Simulation summary

PBEsol on HSE06 geometries predicts that Sn on Si's site next to interstitial F in diamond cubic Si [Fd-3m] (charge 0, spin 1/2, about Cs symmetry, nucleus: Si with 4 Si at 2.33 to 2.37 Å, 3.22 Å from the atom with the most spin, mean of 2 alike) (remark: this charge is never the stable one; probably depends on the cell's size) has a spin-up minus spin-down electron count in the atom's Voronoi cell of 0.018 electrons. r2SCAN on HSE06 geometries predicts that a vacancy of Si next to interstitial H in 4H-SiC [P63mc] (4H polytype, charge -2, spin 1/2, on the quasi-cubic site of Si, about C1 symmetry, nucleus: Si with 4 C at 1.83 to 1.90 Å, 1.83 Å from the atom with the most spin, the higher in isotropic coupling's size of 2 such) has a spin-up minus spin-down electron count in the atom's Voronoi cell of 0.001 electrons.